We ran DFT-r2SCAN on RhIr3La2Si4 [C222, orthorhombic] and found that its density of states within about 0.4 eV of the Fermi energy is 0.382 states/eV per atom.

We ran DFT (LDA) on the neutral hafnium vacancy (V_Hf) in a sheet of TiZrHf2Te8 (36-site supercell) and found that its density of states within about 0.4 eV of the Fermi energy is 0.432 states/eV per atom.

We ran r2SCAN+D3(BJ) on TaHf4Se10 [P-1, triclinic] and found that its unit-cell parameter a is 3.690 Å, its unit-cell parameter b is 8.915 Å and its unit cell dimension c is 11.60 Å.

We ran DFT-r2SCAN on a neutral Te interstitial in Pb8Se3Te5 [P-4m2] (32-atom cell) and found that its max. displacement of host atoms is 1.372 Å.

We ran DD-PBE0 on the neutral nickel vacancy (V_Ni) in rubidium nickel tribromide (RbNiBr3) [P63/mmc, hexagonal] (30-site supercell) (remark: not the ground state; doubtful: the k-mesh, or the interpolation on it, may be too coarse) and found that its computed largest E_g near the Fermi energy is 2.560 eV.

We ran DFT (LDA) on a neutral interstitial hydrogen atom (H_i) in SnPd2Te3Se3 [Cm, monoclinic] (pure-element reservoirs, 27-atom supercell) (remark: doubtful: it includes the strain energy of another functional's geometry) and found that its defect formation enthalpy ΔH_f is 0.17 eV.

When a (101) slab of Ni2PdPtFe2 [P4/mmm, tetragonal] (thickness t = 5.1 Å) is calculated with DFT-r2SCAN, the surface energy γ is 2.02 J m-2.

When a tungsten substitutional on zirconium (W_Zr) in ZrHfCGe [P-6m2, hexagonal] (sublattice concentration 1/8) is calculated with DFT-PBEsol, the density of states within about 0.4 eV of the Fermi energy is 0.376 states/eV per atom.

We ran DFT-HSE06 on a (100) slab of Ag4Mg2Sr [I4/mmm, tetragonal] (thickness t = 3.6 Å) (remark: doubtful: it includes the strain energy of another functional's geometry) and found that its surface energy γ is 0.87 J m-2.

When PtPdSb2 [P-3m1, trigonal] is calculated with r2SCAN+SOC, the density of states within about 0.4 eV of the Fermi energy is 0.472 states/eV per atom.

We ran DFT-HSE06 on an iron substitutional on indium (Fe_In) in InLa3O6 [Cmc21, orthorhombic] (sublattice concentration 1/4) and found that its computed largest E_g near the Fermi energy is 4.217 eV, its computed occupied-unoccupied gap is 4.217 eV, its total spin moment m_s of the cell is 5 Bohr magnetons and its largest on-site spin moment is 3.924 Bohr magnetons.

We ran PBEsol+D3(BJ) on BiLaCa2O6 [R-3, rhombohedral] (remark: doubtful: it includes the strain energy of another functional's geometry) and found that its enthalpy of formation is -2.50 eV per atom.

We ran DFT-r2SCAN on a neutral Ge-on-Sn antisite in SnGe7 [Imm2] (32-atom cell) and found that its average outward relaxation of the first-neighbor shell around the defect is -0.114 Å and its max. displacement of host atoms is 0.145 Å.

We ran HISS on PdCaSeO6 [P312, trigonal] and found that its computed band gap is 4.40 eV.

We ran DFT-HSE06 on the neutral bismuth vacancy (V_Bi) in Bi2GaZr6 [P-62m, hexagonal] (pure-element reservoirs, 27-atom supercell) (remark: doubtful: it includes the strain energy of another functional's geometry) and found that its defect formation enthalpy ΔH_f is 4.40 eV.

We ran OFR2 on Ga2Li10SeS7 [Cm, monoclinic] (near pair) (remark: doubtful: it includes the strain energy of another functional's geometry) and found that its pair interaction energy E_int (negative values indicate attraction) is -0.027 eV.

We ran DFT-r2SCAN on the neutral titanium vacancy (V_Ti) (13-fold site) in ZnFeTi4 [P4/mmm, tetragonal] (24-site supercell) and found that its average outward relaxation of the first-neighbor shell around the defect is -0.005 Å and its max. displacement of host atoms is 0.172 Å.

We ran DFT-HSE06 on AlHgCdAgTe4 [I-4, tetragonal] and found that its enthalpy of formation is -0.47 eV per atom.

We ran DFT-PBEsol on a (110) slab of Co2RhFe3 [P4/mmm, tetragonal] (thickness t = 4.0 Å) and found that its surface energy γ is 2.45 J m-2.

We ran HISS on a (100) slab of Al6Ag5 [C2/m, monoclinic] (thickness t = 9.3 Å) and found that its density of states within about 0.2 eV of the Fermi energy is 0.234 states/eV per atom.

We ran DFT-r2SCAN on Sn11Au6Ni6La6Sb [Cmm2, orthorhombic] and found that its unit-cell parameter a is 6.465 Å, its unit-cell parameter b is 19.47 Å and its unit cell dimension c is 10.48 Å.

We ran HSE06+D3(BJ) on a neutral interstitial copper atom (Cu_i) in LaHCl2 [R3m, rhombohedral] (28-site supercell) and found that its computed largest E_g near the Fermi energy is 3.319 eV, its computed occupied-unoccupied gap is 0.665 eV, its total spin moment m_s of the cell is 1 Bohr magnetons and its largest on-site spin moment is 0.060 Bohr magnetons.

We ran HSEsol on a 2D sheet of InSbSTe2 [Pm, monoclinic] (number of layers: 1) and found that its computed band gap is 0.93 eV.

When Zn substituting for Fe in calcite-type FeBO3 [R-3c] (1 in 8) is calculated with r2SCAN+rVV10, the total spin moment m_s of the cell is 4 Bohr magnetons and the largest on-site spin moment is 3.922 Bohr magnetons.